Q: What does r²SCAN give for a Si interstitial (Si_i) in fluorite-type CoSi2 (No. 225)?
A: The change in total magnetic moment of the cell on adding one Si atom is 0.00 Bohr magnetons.

Q: What does r²SCAN give for interstitial Si in BaNi12B6 (R-3m)?
A: The change in total magnetic moment of the cell on adding one Si atom is 0.00 Bohr magnetons.

Task: estimate the r²SCAN result for a Si interstitial defect (Si_i) in cubic V3Ga2C (No. 213).
Answer: change in total magnetic moment of the cell on adding one Si atom 0.00 Bohr magnetons

Task: estimate the r²SCAN result for a Si interstitial defect (Si_i) in monoclinic Ti8C3N2 (No. 12).
Answer: change in total magnetic moment of the cell on adding one Si atom 0.00 Bohr magnetons